Simulation summary

solid Lu(C9H19N2)(C5Me5)2 (C9H19N2 has SMILES CCC(=NC(C)C)[N-]C(C)C), hypothetical molecular crystal isostructural with its yttrium counterpart, space group P21/c, 4 formula units per primitive cell by r2SCAN+rVV10//rev-vdW-DF2 (remark: the same calculation in rev-vdW-DF2 missed its lab check on differences between like compounds) → static-lattice sublimation energy 157.3 kJ mol⁻¹, subl. enthalpy (298 K, ΔE_static − 2RT approximation) 152.3 kJ mol⁻¹
sublimation In2(C8H15N2)2(Et)4(s) → In2(C8H15N2)2(Et)4(g) (C8H15N2 has SMILES CCC(C)N=C1CCC[N-]1), hypothetical molecular crystal isostructural with its aluminum counterpart, space group P21/c, 2 formula units per primitive cell by r2SCAN+rVV10//rev-vdW-DF2 (remark: the same calculation in rev-vdW-DF2 missed its lab check on differences between like compounds; the real compound may be bridged, and far less volatile) → static-lattice sublimation energy 172.2 kJ mol⁻¹, subl. enthalpy (298 K, ΔE_static − 2RT approximation) 167.3 kJ mol⁻¹